HSE06 ΔSCF on r2SCAN geometries run on amorphous InGaZnO4 with a low mass density of 5.24 g cm⁻³, O atom (of a hydroxyl; neighbours Ga at 1.89 Å (which has 4 O), Zn at 1.97 Å (4 O); H at 0.966 Å; 0.97 Å from the defect) at an O vacancy holding two H (charge +2; as one H on metal and a hydroxyl; the missing O was bonded to 2 Ga and 1 Zn; nearest metals Ga at 1.7 Å, Ga at 1.9 Å, In at 4.0 Å, Ga at 4.0 Å and Zn at 4.2 Å) (remark: a learned potential made the glass; without the cell's charged background, about 0.2 eV higher per unit of positive charge) finished: O 1s BE shift vs. mean O BE of the defect-free film = 2.37 eV
r2SCAN ΔSCF run on amorphous In-Zn oxide (In:Zn = 1:2), O atom (of a hydroxyl; neighbours Zn at 1.98 Å (which has 4 O), Zn at 2.12 Å (4 O), In at 2.57 Å (6 O); H at 0.973 Å; 0.97 Å from the defect) at interstitial H (charge -1; as a hydroxyl; nearest metals Zn at 2.5 Å, Zn at 2.5 Å, Zn at 2.7 Å, In at 2.9 Å and Zn at 3.1 Å) (remark: a learned potential made the glass; it may ionize in a larger cell; metals trap two of the electrons, and in HSE06 such forms are almost never as stable as charge +1; includes a lasting rearrangement of the glass; without the cell's charged background, about 0.2 eV higher per unit of positive charge) finished: O 1s BE shift vs. mean O BE of the defect-free film = 1.71 eV